DFT results

When F₃PbRb (space group R3c) is calculated with r²SCAN, the calculated energy band gap is 4.46 eV.